Formula	Functional	Remark	Added surface stress [N/m]
C-face 3C-SiC(111) terminated with 2/3 ML NC and 1/3 ML P	VASP (PBE)	counted from the hydrogen-terminated face	-5.57
⅔ CN + ⅓ As on the Si face of 3C-SiC(111) at −1% strain	DFT (PBEsol)	counted from the hydrogen-terminated face	-1.57
(2/3 ML H + 1/3 ML Br)/Si(111) under an applied strain of −2%	VASP (PBE)	counted from the hydrogen-terminated face	-0.0216
mixed CH3/Br-terminated Si(111) (CH3:Br = 2:1)	DFT (PBEsol)	counted from the hydrogen-terminated face	-0.174
⅔ F + ⅓ Cl on the Si face of 3C-SiC(111)	VASP (PBE)	counted from the hydrogen-terminated face	-0.823